First-principles data

With r2SCAN, we obtain for Ti6CO2 in P-31m, #162 a calculated density of 4.94 g/cm^3, a formation energy with respect to competing phases of 50 meV per atom, an E_coh of 6.14 eV per atom and a total density of states (TDOS) at E_F of 0.78 per eV per atom.
Calculations on KP7 in P21/m, #11 with r2SCAN+rVV10 yield an enthalpy of formation of -0.17 eV per atom.